* N on O's site near the interface of amorphous Al2O3 on amorphous InGaZn4O7, 2.2 Å into the amorphous InGaZn4O7 from interface 1: DFT-HSE06 (remark: one site in one model; a metastable level; includes a wider rearrangement of the stack; this method missed its lab check) transition level above valence band of amorphous InGaZn4O7 (+3/+2) 1.22 eV
* indium interstitial close to the amorphous HfO₂/amorphous InGaZn₄O₇ interface, 2.7 Å into the amorphous HfO2 from interface 1, bonded to 5 O at charge +3, bonded to 2 Hf + 3 O at charge +1: HISS (remark: one site in one model; one charge is only metastable; not converged with the cell's size; the same calculation in HSE06 missed its lab check) transition level above valence band of amorphous InGaZn4O7 (+3/+2) 5.47 eV, transition level above valence band of amorphous InGaZn4O7 (+3/+1) 4.34 eV